DFT results

According to PBE0, ZnLiRbS<sub>2</sub> (space group I-4m2, #119) has a calculated band gap of 4.32 eV.
At the PBEsol+DMFT level, the (100) surface of Nb5Pd2 (space group I4/mmm) (4.9 Å film) shows a calculated band gap of 0.00 eV.
According to r²SCAN, a Cu<sub>4</sub>Ag<sub>5</sub>(101) slab (space group I4/mmm, #139) (film 11.3 angstroms in thickness) has a calculated band gap of 0.00 eV.
According to HSE, a (0001) surface slab of Hg<sub>3</sub>Eu (roughly 8 Å in thickness, outermost Eu sites occupied by Cd) has a calculated band gap of 0.00 eV.
According to HSE, Ge<sub>3</sub>Si<sub>3</sub>C<sub>2</sub> (space group Pm, #6) has a calculated band gap of 0.00 eV.
At the HSE level, a CdSr<sub>2</sub>PAs(110) slab (space group Cmc2<sub>1</sub>, #36) (film 12.6 angstroms in thickness) shows a calculated band gap of 1.13 eV.
At the HISS level, a Ni<sub>2</sub>Co(001) slab (space group Immm, #71) (film 11.0 angstroms in thickness) shows a calculated band gap of 0.00 eV.
At the optB88-vdW level, a two-dimensional structure of V<sub>2</sub>ZrTe<sub>6</sub> (space group C2/m, #12) (2 monolayers) shows a calculated band gap of 0.00 eV.
At the HSE level, an AlTi<sub>2</sub>(100) slab (space group Pnma, #62) (film 10.2 angstroms in thickness) shows a calculated band gap of 0.00 eV.
According to HISS, a (010) surface slab of PtZr<sub>2</sub>Ge (approximately 8 Å thick, indexed in the ordered unit cell, with Pd on the outermost Pt sites) has a calculated band gap of 0.00 eV.
According to r²SCAN, GaAl<sub>3</sub>In<sub>2</sub>N<sub>6</sub> (space group Pm, #6) has a calculated band gap of 1.62 eV.
According to HSE, a BiCa(10-10) slab (space group P6<sub>3</sub>/mmc, #194) (film 8.4 angstroms in thickness) (remark: doubtful) has a calculated band gap of 0.25 eV.
According to HSE, a Cu<sub>3</sub>Pt<sub>2</sub>(110) slab (space group P4<sub>2</sub>/m, #84) (film 8.2 angstroms in thickness) has a calculated band gap of 0.00 eV.
According to HSE, LaZrSbO6 (space group P312) has a calculated band gap of 5.15 eV.
According to HSE, the (100) surface of Ru3CoAl4 (space group I4/mmm) (4.2 Å film) has a calculated band gap of 0.00 eV.
At the GGA-PBEsol level, a Fe<sub>2</sub>P<sub>2</sub>O<sub>7</sub>(010) slab (space group C2/m, #12) (film 11.9 angstroms in thickness) (remark: doubtful: the cells may differ in a second way, such as a distortion that only some of them made, so their differences needn't come from the stated change) shows a calculated band gap of 0.20 eV.